DFT results

A surface O atom (bonded to 3 Hf, and to Mo of the adsorbate; 1.2 Å below the adsorbate-free surface's top heavy atom) beside intact adsorbed Mo(NtBu)2(NMe2)2 on hydroxylated monoclinic HfO2(-111) surface (2.3 terminal OH/nm², 2.3 bridging OH/nm²) (adsorbed at a surface density of 0.57 × 10¹⁴ per cm²) was studied in r2SCAN on r2SCAN+rVV10 geometries, where its atoms-in-molecules (AIM) charge on O in the ground state equals -1.34 e and its Bader charge on O in the core-hole state, including the charge of the hole equals -0.83 e.